Relaxed structures from a DFT study of Ta(CH3)2Cl adsorbed on Al-terminated Al3Ta(110) precovered with 2.9 C2H5 per nm²

They can include metastable forms and reference structures, such as a clean host or a free molecule. Learned potentials proposed many of the starting structures, and made any amorphous part.

A slab (Al66C10ClH26Ta19), relaxed in rev-vdW-DF2 with the first 48 atoms held:
122
Lattice="10.8783 0 0 -2.7196 12.8247 0 0 0 25" pbc="T T F"
Al 1.36 2.138 6
Al 4.079 2.138 6
Al 6.799 2.138 6
Al 9.518 2.138 6
Al -1.36 6.412 6
Al 1.36 6.412 6
Al 4.079 6.412 6
Al 6.799 6.412 6
Al -1.36 10.687 6
Al 1.36 10.687 6
Al 4.079 10.687 6
Al 6.799 10.687 6
Al 0 0 7.36
Ta 2.72 0 7.36
Al 5.439 0 7.36
Ta 8.159 0 7.36
Ta 0 4.275 7.36
Al 2.72 4.275 7.36
Ta 5.439 4.275 7.36
Al 8.159 4.275 7.36
Al 0 8.55 7.36
Ta 2.72 8.55 7.36
Al 5.439 8.55 7.36
Ta 8.159 8.55 7.36
Al 1.36 2.138 8.72
Al 4.079 2.138 8.72
Al 6.799 2.138 8.72
Al 9.518 2.138 8.72
Al -1.36 6.412 8.72
Al 1.36 6.412 8.72
Al 4.079 6.412 8.72
Al 6.799 6.412 8.72
Al -1.36 10.687 8.72
Al 1.36 10.687 8.72
Al 4.079 10.687 8.72
Al 6.799 10.687 8.72
Ta 0 0 10.079
Al 2.72 0 10.079
Ta 5.439 0 10.079
Al 8.159 0 10.079
Al 0 4.275 10.079
Ta 2.72 4.275 10.079
Al 5.439 4.275 10.079
Ta 8.159 4.275 10.079
Ta 0 8.55 10.079
Al 2.72 8.55 10.079
Ta 5.439 8.55 10.079
Al 8.159 8.55 10.079
Al 1.37 2.127 11.393
Al 4.094 2.13 11.44
Al 6.808 2.14 11.424
Al 9.523 2.139 11.388
Al 1.354 6.413 11.35
Al 4.074 6.413 11.406
Al 6.789 6.416 11.436
Al 1.357 10.695 11.374
Al 6.798 10.681 11.378
Al -1.361 6.427 11.473
Al -1.365 10.682 11.498
Al 4.08 10.69 11.5
Ta 2.751 0.011 12.769
Ta 8.188 0.023 12.769
Ta 0.025 4.28 12.761
Ta 5.44 4.274 12.793
Ta 2.679 8.535 12.751
Ta 8.107 8.526 12.75
Al 2.721 4.253 12.931
Al 8.196 4.343 12.979
Al 5.397 8.55 13.05
Al -0.063 8.581 12.967
Al -2.681 12.755 13.009
Al 2.757 12.812 13.056
Al 1.339 6.415 13.927
Al 1.352 2.11 14.008
Al 9.574 2.118 13.986
Al 1.353 10.677 13.97
Al 6.791 10.671 13.971
Al 6.853 2.124 14.145
Al 4.017 6.452 14.102
Al 4.069 2.106 14.209
Al 6.779 6.404 14.189
Al -1.34 6.517 14.332
Al -1.377 10.655 14.369
Al 4.075 10.671 14.371
Ta 5.457 4.169 15.451
H 3.641 0.294 16.281
C 7.174 2.906 16.313
H 8.154 3.405 16.342
C -0.76 6.777 16.275
H 0.056 7.528 16.252
H 7.368 1.816 16.371
C 4.008 2.458 16.384
Cl 3.616 5.62 16.372
C 6.809 5.871 16.355
H 6.72 6.973 16.44
C 4.083 10.624 16.393
C -1.361 10.673 16.39
H 2.948 2.739 16.515
H 0.517 5.013 16.539
H 7.842 5.601 16.605
H 5.299 0.707 16.744
H 2.622 9.027 16.723
H 7.872 9.269 16.742
H -0.544 10.007 16.724
H 4.967 10.033 16.699
H -1.068 11.694 16.696
H 4.283 11.656 16.739
H 9.291 7.289 16.798
H 1.929 10.655 16.814
H 7.388 10.973 16.818
C 4.247 1.012 16.858
H 4.509 3.112 17.144
C -0.3 5.543 17.056
C 2.827 10.058 17.059
C 8.204 10.27 17.067
H 9.768 4.806 17.182
H 6.179 5.548 17.215
H 6.685 3.109 17.294
H 3.971 0.893 17.918
H 0.062 5.801 18.067
H 2.901 10.038 18.161
H 8.28 10.251 18.168

A slab (Al66C10ClH26Ta19), relaxed in rev-vdW-DF2 with the first 48 atoms held:
122
Lattice="10.8783 0 0 -2.7196 12.8247 0 0 0 25" pbc="T T F"
Al 1.36 2.138 6
Al 4.079 2.138 6
Al 6.799 2.138 6
Al 9.518 2.138 6
Al -1.36 6.412 6
Al 1.36 6.412 6
Al 4.079 6.412 6
Al 6.799 6.412 6
Al -1.36 10.687 6
Al 1.36 10.687 6
Al 4.079 10.687 6
Al 6.799 10.687 6
Al 0 0 7.36
Ta 2.72 0 7.36
Al 5.439 0 7.36
Ta 8.159 0 7.36
Ta 0 4.275 7.36
Al 2.72 4.275 7.36
Ta 5.439 4.275 7.36
Al 8.159 4.275 7.36
Al 0 8.55 7.36
Ta 2.72 8.55 7.36
Al 5.439 8.55 7.36
Ta 8.159 8.55 7.36
Al 1.36 2.138 8.72
Al 4.079 2.138 8.72
Al 6.799 2.138 8.72
Al 9.518 2.138 8.72
Al -1.36 6.412 8.72
Al 1.36 6.412 8.72
Al 4.079 6.412 8.72
Al 6.799 6.412 8.72
Al -1.36 10.687 8.72
Al 1.36 10.687 8.72
Al 4.079 10.687 8.72
Al 6.799 10.687 8.72
Ta 0 0 10.079
Al 2.72 0 10.079
Ta 5.439 0 10.079
Al 8.159 0 10.079
Al 0 4.275 10.079
Ta 2.72 4.275 10.079
Al 5.439 4.275 10.079
Ta 8.159 4.275 10.079
Ta 0 8.55 10.079
Al 2.72 8.55 10.079
Ta 5.439 8.55 10.079
Al 8.159 8.55 10.079
Al 1.357 2.136 11.398
Al 6.784 2.132 11.422
Al 9.509 2.13 11.383
Al -1.358 6.416 11.351
Al 4.085 6.419 11.403
Al 6.801 6.41 11.437
Al -1.353 10.688 11.376
Al 4.082 10.688 11.378
Al 4.07 2.14 11.45
Al 1.357 6.423 11.474
Al 1.366 10.697 11.502
Al 6.8 10.68 11.495
Ta 2.767 8.541 12.742
Ta 2.693 0.022 12.78
Ta 8.132 0.014 12.761
Ta -0.026 4.278 12.755
Ta 5.432 4.282 12.794
Ta 8.198 8.523 12.758
Al 8.156 4.249 12.935
Al 2.683 4.344 12.972
Al 0.053 8.578 12.962
Al 8.125 12.759 12.999
Al 5.491 8.554 13.057
Al 2.681 12.808 13.075
Al -1.352 6.413 13.923
Al 1.332 2.121 14.005
Al 9.551 2.108 13.987
Al -1.356 10.681 13.975
Al 4.081 10.675 13.968
Al 6.836 2.083 14.144
Al 4.058 6.466 14.087
Al 4.066 2.158 14.227
Al 6.834 6.4 14.194
Al 1.326 6.505 14.331
Al 1.373 10.628 14.386
Al 6.805 10.677 14.37
Ta 5.563 4.176 15.453
H 3.576 0.433 16.316
H 7.43 1.772 16.346
C 7.231 2.861 16.326
C 7.041 5.853 16.305
C 0.737 6.668 16.276
H -0.121 7.368 16.311
C 4.018 2.58 16.395
H 8.212 3.36 16.38
H -0.414 4.809 16.448
H 8.101 5.586 16.441
Cl 3.886 5.748 16.427
C 1.301 10.433 16.397
C 6.77 10.688 16.392
H 2.97 2.912 16.512
H 6.946 6.947 16.46
H 1.754 9.447 16.597
H -0.752 9.733 16.707
H 7.135 9.699 16.726
H 7.537 11.416 16.717
H 5.044 11.996 16.715
H 5.234 0.795 16.815
H 1.55 7.19 16.812
H 4.655 10.267 16.801
H 1.994 11.173 16.835
C 4.191 1.137 16.898
H -0.571 11.492 16.852
H 1.241 4.683 17.046
C 0.376 5.363 16.987
C -0.074 10.528 17.065
C 5.428 11.017 17.052
H 4.539 3.226 17.151
H 6.498 5.462 17.194
H 6.73 3.028 17.308
H 3.884 1.042 17.953
H 0.021 5.533 18.018
H -0.023 10.428 18.163
H 5.489 11.05 18.153

A slab (Al66C10ClH26Ta19), relaxed in rev-vdW-DF2 with the first 48 atoms held:
122
Lattice="10.8783 0 0 -2.7196 12.8247 0 0 0 25" pbc="T T F"
Al 1.36 2.138 6
Al 4.079 2.138 6
Al 6.799 2.138 6
Al 9.518 2.138 6
Al -1.36 6.412 6
Al 1.36 6.412 6
Al 4.079 6.412 6
Al 6.799 6.412 6
Al -1.36 10.687 6
Al 1.36 10.687 6
Al 4.079 10.687 6
Al 6.799 10.687 6
Al 0 0 7.36
Ta 2.72 0 7.36
Al 5.439 0 7.36
Ta 8.159 0 7.36
Ta 0 4.275 7.36
Al 2.72 4.275 7.36
Ta 5.439 4.275 7.36
Al 8.159 4.275 7.36
Al 0 8.55 7.36
Ta 2.72 8.55 7.36
Al 5.439 8.55 7.36
Ta 8.159 8.55 7.36
Al 1.36 2.138 8.72
Al 4.079 2.138 8.72
Al 6.799 2.138 8.72
Al 9.518 2.138 8.72
Al -1.36 6.412 8.72
Al 1.36 6.412 8.72
Al 4.079 6.412 8.72
Al 6.799 6.412 8.72
Al -1.36 10.687 8.72
Al 1.36 10.687 8.72
Al 4.079 10.687 8.72
Al 6.799 10.687 8.72
Ta 0 0 10.079
Al 2.72 0 10.079
Ta 5.439 0 10.079
Al 8.159 0 10.079
Al 0 4.275 10.079
Ta 2.72 4.275 10.079
Al 5.439 4.275 10.079
Ta 8.159 4.275 10.079
Ta 0 8.55 10.079
Al 2.72 8.55 10.079
Ta 5.439 8.55 10.079
Al 8.159 8.55 10.079
Al 1.371 2.131 11.388
Al 4.093 2.136 11.444
Al 6.802 2.136 11.423
Al 9.521 2.135 11.381
Al -1.361 6.427 11.412
Al 1.347 6.422 11.394
Al 4.072 6.418 11.417
Al 1.363 10.695 11.378
Al 6.798 10.678 11.373
Al 6.79 6.416 11.451
Al -1.367 10.691 11.49
Al 4.082 10.684 11.504
Ta 0.006 4.251 12.721
Ta 2.759 0.013 12.767
Ta 8.189 0.012 12.766
Ta 5.438 4.275 12.8
Ta 2.68 8.532 12.764
Ta 8.13 8.526 12.77
Al -0.046 8.628 12.945
Al 2.699 4.277 12.954
Al 8.19 4.29 12.956
Al -2.681 12.767 12.979
Al 5.406 8.54 13.061
Al 2.762 12.818 13.059
Al 1.359 2.108 14.003
Al 9.577 2.107 13.977
Al 1.281 6.44 14.049
Al 1.372 10.684 13.982
Al 6.797 10.674 13.966
Al 6.859 2.115 14.148
Al 4.016 6.448 14.12
Al -1.317 6.45 14.095
Al 4.081 2.125 14.211
Al 6.806 6.398 14.208
Al -1.371 10.719 14.365
Al 4.082 10.676 14.37
Ta 5.5 4.176 15.459
C -0.049 6.504 15.876
H 0.922 6.003 16.116
H -0.733 5.696 16.215
H 3.691 0.295 16.285
C 7.225 2.922 16.314
H 8.202 3.432 16.342
H 7.437 1.835 16.359
C 4.049 2.461 16.387
Cl 3.671 5.619 16.43
C 6.899 5.883 16.36
H 0.49 8.554 16.352
C 4.15 10.67 16.393
C -1.471 11.075 16.357
H -1.336 12.171 16.43
H 2.99 2.738 16.532
H 6.82 6.985 16.456
H 7.938 5.603 16.591
H -1.217 8.18 16.622
H 5.352 0.716 16.729
C -0.198 7.773 16.708
H 5.06 10.116 16.688
H 7.249 11.206 16.69
H 4.327 11.716 16.706
H 2.776 9.028 16.825
H -0.587 10.632 16.848
C 4.3 1.015 16.855
H 2.006 10.624 16.863
H 7.907 9.583 16.954
H 4.557 3.115 17.144
C 2.936 10.08 17.114
C 8.126 10.657 17.081
H 6.285 5.55 17.227
H 6.737 3.108 17.299
H 0.012 7.601 17.776
H 4.037 0.892 17.919
H 3.036 10.11 18.213
H 8.161 10.858 18.166

A slab (Al66C10ClH26Ta19), relaxed in rev-vdW-DF2 with the first 48 atoms held:
122
Lattice="10.8783 0 0 -2.7196 12.8247 0 0 0 25" pbc="T T F"
Al 1.36 2.138 6
Al 4.079 2.138 6
Al 6.799 2.138 6
Al 9.518 2.138 6
Al -1.36 6.412 6
Al 1.36 6.412 6
Al 4.079 6.412 6
Al 6.799 6.412 6
Al -1.36 10.687 6
Al 1.36 10.687 6
Al 4.079 10.687 6
Al 6.799 10.687 6
Al 0 0 7.36
Ta 2.72 0 7.36
Al 5.439 0 7.36
Ta 8.159 0 7.36
Ta 0 4.275 7.36
Al 2.72 4.275 7.36
Ta 5.439 4.275 7.36
Al 8.159 4.275 7.36
Al 0 8.55 7.36
Ta 2.72 8.55 7.36
Al 5.439 8.55 7.36
Ta 8.159 8.55 7.36
Al 1.36 2.138 8.72
Al 4.079 2.138 8.72
Al 6.799 2.138 8.72
Al 9.518 2.138 8.72
Al -1.36 6.412 8.72
Al 1.36 6.412 8.72
Al 4.079 6.412 8.72
Al 6.799 6.412 8.72
Al -1.36 10.687 8.72
Al 1.36 10.687 8.72
Al 4.079 10.687 8.72
Al 6.799 10.687 8.72
Ta 0 0 10.079
Al 2.72 0 10.079
Ta 5.439 0 10.079
Al 8.159 0 10.079
Al 0 4.275 10.079
Ta 2.72 4.275 10.079
Al 5.439 4.275 10.079
Ta 8.159 4.275 10.079
Ta 0 8.55 10.079
Al 2.72 8.55 10.079
Ta 5.439 8.55 10.079
Al 8.159 8.55 10.079
Al 1.359 2.128 11.427
Al 4.082 2.142 11.372
Al 9.522 2.128 11.406
Al 1.346 6.42 11.429
Al 4.066 6.413 11.37
Al 9.513 6.422 11.427
Al 1.365 10.684 11.376
Al 6.808 10.686 11.362
Al 6.8 2.139 11.5
Al 6.787 6.415 11.488
Al -1.356 10.691 11.49
Al 4.086 10.68 11.489
Ta 8.149 8.561 12.732
Ta 2.754 0.022 12.761
Ta -0.021 4.268 12.751
Ta 5.397 4.286 12.765
Ta 2.691 8.526 12.766
Ta 5.49 12.803 12.752
Al 2.691 4.271 12.936
Al 5.498 0.002 13.005
Al -0.028 8.596 13.001
Al 5.428 8.557 12.957
Al -2.669 12.795 13.01
Al 8.107 4.282 13.078
Al 9.503 2.064 14.033
Al 4.096 2.159 13.961
Al 4.053 6.399 13.968
Al 1.375 10.701 13.977
Al 6.83 10.676 13.955
Al 9.481 6.53 14.116
Al 1.371 2.107 14.177
Al 1.332 6.443 14.186
Al 6.764 6.454 14.344
Al 4.095 10.697 14.344
Al 6.789 2.075 14.396
Al -1.342 10.712 14.359
Ta -0.119 4.399 15.414
H 7.94 4.294 16.197
H 5.119 0.074 16.337
C 1.337 5.966 16.34
C 6.517 6.864 16.316
C 4.321 10.53 16.347
C 6.519 1.774 16.385
H 1.455 7.068 16.357
H 6.374 7.959 16.362
C -1.359 10.664 16.381
Cl 1.523 2.853 16.519
H 5.294 10.037 16.535
H 4.332 1.647 16.554
C 8.961 4.253 16.594
H 4.403 6.397 16.64
H -1.694 8.512 16.612
H 7.4 1.202 16.731
H 2.268 5.527 16.729
H 3.089 8.758 16.688
H 0.015 8.984 16.671
H 8.519 10.978 16.732
H -0.654 11.438 16.735
H 4.431 11.559 16.734
C 5.234 1.06 16.815
H 7.486 6.67 16.807
H 6.571 2.756 16.883
H 5.489 5.045 16.993
C -1.002 9.295 16.967
H 2.233 10.284 16.967
H 0.542 5.814 17.113
C 5.395 6.142 17.061
C 3.209 9.78 17.084
H 9.072 3.299 17.151
H 9.06 5.077 17.332
H 5.19 0.905 17.907
H 5.355 6.411 18.13
H -1.036 9.287 18.07
H 3.403 9.697 18.167

A slab (Al66C10ClH26Ta19), relaxed in rev-vdW-DF2 with the first 48 atoms held:
122
Lattice="10.8783 0 0 -2.7196 12.8247 0 0 0 25" pbc="T T F"
Al 1.36 2.138 6
Al 4.079 2.138 6
Al 6.799 2.138 6
Al 9.518 2.138 6
Al -1.36 6.412 6
Al 1.36 6.412 6
Al 4.079 6.412 6
Al 6.799 6.412 6
Al -1.36 10.687 6
Al 1.36 10.687 6
Al 4.079 10.687 6
Al 6.799 10.687 6
Al 0 0 7.36
Ta 2.72 0 7.36
Al 5.439 0 7.36
Ta 8.159 0 7.36
Ta 0 4.275 7.36
Al 2.72 4.275 7.36
Ta 5.439 4.275 7.36
Al 8.159 4.275 7.36
Al 0 8.55 7.36
Ta 2.72 8.55 7.36
Al 5.439 8.55 7.36
Ta 8.159 8.55 7.36
Al 1.36 2.138 8.72
Al 4.079 2.138 8.72
Al 6.799 2.138 8.72
Al 9.518 2.138 8.72
Al -1.36 6.412 8.72
Al 1.36 6.412 8.72
Al 4.079 6.412 8.72
Al 6.799 6.412 8.72
Al -1.36 10.687 8.72
Al 1.36 10.687 8.72
Al 4.079 10.687 8.72
Al 6.799 10.687 8.72
Ta 0 0 10.079
Al 2.72 0 10.079
Ta 5.439 0 10.079
Al 8.159 0 10.079
Al 0 4.275 10.079
Ta 2.72 4.275 10.079
Al 5.439 4.275 10.079
Ta 8.159 4.275 10.079
Ta 0 8.55 10.079
Al 2.72 8.55 10.079
Ta 5.439 8.55 10.079
Al 8.159 8.55 10.079
Al 1.357 2.131 11.355
Al 4.077 2.137 11.443
Al 6.791 2.132 11.417
Al -1.357 6.412 11.396
Al 1.368 6.416 11.385
Al 4.094 6.419 11.403
Al 6.808 6.41 11.446
Al -1.366 10.687 11.376
Al 4.078 10.689 11.379
Al 9.519 2.123 11.475
Al 1.358 10.696 11.494
Al 6.792 10.68 11.501
Ta 2.746 8.536 12.748
Ta 2.682 0.023 12.766
Ta 8.108 0.014 12.752
Ta 0.024 4.269 12.764
Ta 5.444 4.28 12.793
Ta 8.187 8.53 12.772
Al 2.724 4.308 12.929
Al 8.195 4.22 12.984
Al 0.032 8.608 12.984
Al 8.102 12.789 12.962
Al 5.48 8.563 13.07
Al 2.669 12.808 13.061
Al 1.36 2.134 13.929
Al -1.33 6.429 14.005
Al 1.337 6.439 14.002
Al -1.37 10.694 13.974
Al 4.074 10.696 13.969
Al 6.81 2.103 14.114
Al 4.044 6.474 14.09
Al 4.054 2.128 14.219
Al 6.82 6.39 14.21
Al 9.561 2.031 14.325
Al 1.355 10.653 14.372
Al 6.784 10.71 14.383
Ta 5.44 4.213 15.457
H 0.079 0.945 16.206
H 3.566 0.376 16.279
C 10.185 1.739 16.256
C 6.878 5.915 16.343
H 7.25 1.862 16.381
C 3.954 2.533 16.377
C 7.074 2.955 16.373
H 8.06 3.437 16.417
Cl 3.641 5.687 16.399
C 1.293 10.376 16.376
C 6.775 10.696 16.404
H 2.895 2.827 16.477
H 0.674 3.444 16.484
H 6.783 7.012 16.469
H 1.725 9.368 16.521
H 7.92 5.64 16.562
H -0.767 9.687 16.658
H 7.079 9.68 16.718
H 7.583 11.37 16.744
H 5.119 12.091 16.739
H 5.214 0.772 16.79
H 9.347 1.273 16.805
H 4.641 10.385 16.815
C 4.162 1.09 16.868
H 2 11.077 16.853
H -0.569 11.438 16.869
C -0.144 2.941 17.03
C -0.082 10.461 17.046
H 4.443 3.188 17.142
C 5.453 11.091 17.069
H 9.967 3.716 17.193
H 6.266 5.547 17.197
H 6.6 3.123 17.368
H 3.851 0.981 17.921
H 0.245 2.658 18.023
H -0.034 10.322 18.14
H 5.519 11.114 18.171

A slab (Al66C8H20Ta18), relaxed in rev-vdW-DF2 with the first 48 atoms held:
112
Lattice="10.8783 0 0 -2.7196 12.8247 0 0 0 25" pbc="T T F"
Al 1.36 2.138 6
Al 4.079 2.138 6
Al 6.799 2.138 6
Al 9.518 2.138 6
Al -1.36 6.412 6
Al 1.36 6.412 6
Al 4.079 6.412 6
Al 6.799 6.412 6
Al -1.36 10.687 6
Al 1.36 10.687 6
Al 4.079 10.687 6
Al 6.799 10.687 6
Al 0 0 7.36
Ta 2.72 0 7.36
Al 5.439 0 7.36
Ta 8.159 0 7.36
Ta 0 4.275 7.36
Al 2.72 4.275 7.36
Ta 5.439 4.275 7.36
Al 8.159 4.275 7.36
Al 0 8.55 7.36
Ta 2.72 8.55 7.36
Al 5.439 8.55 7.36
Ta 8.159 8.55 7.36
Al 1.36 2.138 8.72
Al 4.079 2.138 8.72
Al 6.799 2.138 8.72
Al 9.518 2.138 8.72
Al -1.36 6.412 8.72
Al 1.36 6.412 8.72
Al 4.079 6.412 8.72
Al 6.799 6.412 8.72
Al -1.36 10.687 8.72
Al 1.36 10.687 8.72
Al 4.079 10.687 8.72
Al 6.799 10.687 8.72
Ta 0 0 10.079
Al 2.72 0 10.079
Ta 5.439 0 10.079
Al 8.159 0 10.079
Al 0 4.275 10.079
Ta 2.72 4.275 10.079
Al 5.439 4.275 10.079
Ta 8.159 4.275 10.079
Ta 0 8.55 10.079
Al 2.72 8.55 10.079
Ta 5.439 8.55 10.079
Al 8.159 8.55 10.079
Al 1.35 2.138 11.39
Al 6.789 2.139 11.396
Al 9.513 2.134 11.411
Al -1.351 6.409 11.39
Al 4.091 6.412 11.389
Al 6.806 6.417 11.411
Al -1.357 10.688 11.373
Al 4.078 10.688 11.371
Al 4.068 2.143 11.494
Al 1.369 6.406 11.489
Al 1.361 10.686 11.505
Al 6.8 10.688 11.479
Ta 2.775 8.535 12.744
Ta 2.668 0.008 12.762
Ta -0.016 4.268 12.772
Ta 5.456 4.286 12.767
Ta 8.196 8.554 12.759
Ta 5.401 12.822 12.759
Al 2.718 4.285 12.984
Al 8.158 4.274 12.982
Al 0.059 8.54 13.015
Al 5.491 8.6 12.993
Al 8.107 12.776 12.991
Al 5.376 0.008 13.063
Al 1.313 2.106 14.004
Al 6.8 2.147 14.014
Al 9.49 2.128 14.049
Al 4.128 6.442 14.003
Al 6.827 6.425 14.046
Al 9.513 6.399 14.008
Al -1.344 10.696 13.969
Al 4.058 10.682 13.961
Al 4.058 2.167 14.348
Al 6.798 10.686 14.348
Al 1.383 6.432 14.356
Al 1.364 10.651 14.381
C 3.846 2.497 16.334
C 1.453 6.3 16.369
C 1.31 10.398 16.382
C 6.755 10.678 16.365
H 2.901 3.053 16.487
H 4.652 3.191 16.631
H 2.302 5.635 16.614
H -0.59 9.327 16.616
H 1.936 9.511 16.581
H -0.106 4.799 16.716
H 1.735 7.301 16.739
H 7.138 9.693 16.685
H 4.64 10.208 16.724
H 7.499 11.421 16.707
H 5 11.949 16.704
H -0.73 11.089 16.807
H 1.833 11.254 16.842
H 3.081 0.52 16.879
H -0.676 6.473 16.869
C -0.075 10.221 17.01
C 5.395 10.965 17.009
H 4.828 0.702 17.107
C 0.183 5.804 17.066
C 3.864 1.23 17.191
H -0.033 10.11 18.107
H 5.439 10.959 18.112
H 0.299 5.753 18.162
H 3.704 1.448 18.261
